First-principles data

- the reaction MoCp(CO)2(NO)* + H* → Mo(CO)2(NO)* + CpH* on Mo(110) precovered with 4.6 H per nm², 1.75 nm² cell: RPBE//rev-vdW-DF2 (remark: the barrier may be too high, as the path starts above the reactants' lowest state; the path may rise further; only an estimate, as no saddle converged; further bonds break past the saddle) ETS − EIS, with the reactants adsorbed separately as the initial state 3.37 eV
- the reaction Me-amd* + NH3* → HMe-amd* + NH2* on Ru(10-15), HMe-amd: N,N'-dimethylacetamidine, Me-amd: N,N'-dimethylacetamidinate: r²SCAN+rVV10//rev-vdW-DF2 (remark: the same calculation in rev-vdW-DF2 missed its lab check) ETS − EIS, with the reactants adsorbed separately as the initial state 0.93 eV